First-principles data

| Formula | Symmetry | Case | Method | Result |
|---|---|---|---|---|
| intermetallic Y₆Zn₅Al | Cmmm | - | r²SCAN | states at the Fermi level per eV per atom of its element (Y 4d) 1.35; states at the Fermi level per eV per atom of its element (Zn 3d) 0.024; states at the Fermi level per eV per atom of its element (Al 3p) 0.34 |
| Ba2Zn4In3Sn | P-4m2 | 119Sn Mössbauer spectrum | r²SCAN | isomer shift against CaSnO3 or SnO2 (Sn) 2.18 mm/s; quadrupole splitting (Sn) 1.19 mm/s; field gradient Vzz (Sn) -14.4 ×10²¹ V/m²; field gradient's asymmetry (Sn) 0.00 |
| RbFeSeS | Immm | - | r²SCAN+rVV10 | hole mass (along b) 0.75 m_e; hole mass (along a) 0.91 m_e; hole mass (along c) 6.2 m_e |
| BaAs₂Se₄ | Cc | - | r²SCAN+rVV10 | elastic constant (C11) 24.3 GPa; elastic constant (C12) 11.6 GPa; elastic constant (C13) 22.1 GPa; elastic constant (C22) 48.4 GPa; elastic constant (C23) 22.1 GPa; elastic constant (C33) 53.0 GPa |
| calcium scandium fluoride CaScF₅ | C2/c | - | r²SCAN | electron density of states mass 24 m_e; effective density of conduction states at 300 K 3e+21 per cm³; distance to the next conduction band 0.00 eV; hole mass 7.6 m_e; hole density of states mass 7.2 m_e; effective density of valence states at 300 K 4.8e+20 per cm³ |
| intermetallic Zr₃NiIr₂Al₃ | P-62m | - | r²SCAN | absorption of a small sphere in water (400 to 700 nm) 12 μm²/μm³; absorption of a small sphere in water (700 to 1350 nm) 4.1 μm²/μm³ |
| Sc4CoIr2Zn | R-3m | - | r²SCAN | mean Bader basin volume (Sc) 10.3 Å³; mean Bader basin volume (Co) 18.0 Å³; mean Bader basin volume (Ir) 28.4 Å³; mean Bader basin volume (Zn) 18.0 Å³ |
| intermetallic La₄Ir₂Ag₅ | P2/m | - | r²SCAN | states at Fermi level with spin-orbit coupling 0.45 per eV per atom |
| Re5Co2P12 | Pnnm | - | r²SCAN | field gradient Vzz (Co) -1.61 ×10²¹ V/m²; field gradient's asymmetry (Co) 0.68; quadrupole coupling size (Co) 16.4 MHz; highest NQR line (Co) 3.33 MHz |
| Ta3V4Sn | P4/mmm | - | r²SCAN | calculated band gap 0.00 eV |
| Ca₂Pd(PO₄)₂ | C2/m | - | HSE | calculated least direct gap 3.68 eV; calculated band gap with spin-orbit coupling 3.65 eV |
| lithium zirconium sulfide Li₄ZrS₄ | C2/m | - | r²SCAN | energy above hull 39 meV/atom; cohesive energy 4.27 eV/atom; density 2.37 g/cm³ |
| K₂NbBr₆ (dipotassium hexabromoniobate) | I4/mmm | - | r²SCAN+rVV10 | nearest neighbours (Nb–Br) 2.52 Å; nearest neighbours (K–Br) 3.62 Å |
| K₆SbO₅Br | F-43m | - | r²SCAN+rVV10 | energy above hull 79 meV/atom; cohesive energy 3.50 eV/atom; density 2.67 g/cm³; formation energy with spin-orbit coupling -1.643 eV/atom |
| Ba6La2Fe4O15 | Cc | - | HSE | calculated band gap 3.87 eV |
| palladium platinum germanide PdPtGe₂ | P2₁/m | - | r²SCAN | volume 16.3 Å³ per atom |